Calculated properties

With r²SCAN, we obtain for Pb4P6N12S (I-43m) an electron occupation of the 6s subshell per lead atom of 2.0, a barycentre of the filled part of the Pb 6s band referenced to the valence band edge Ev of -5.95 eV, an electron occupation of the 6p subshell per lead atom of 1.1, a barycentre of the filled part of the Pb 6p band referenced to the valence band edge Ev of -3.35 eV, an electron occupation of the 3p subshell per phosphorus atom of 1.4 and a barycentre of the filled part of the P 3p band referenced to the valence band edge Ev of -7.65 eV.
Calculations on triclinic C₁₄H₂₆N₄O₁₀ (P1̄) with r2SCAN+rVV10 yield an electron occupation of the 2p subshell per nitrogen atom of 4.0 and a barycentre of the filled part of the N 2p band referenced to the valence band edge Ev of -7.09 eV.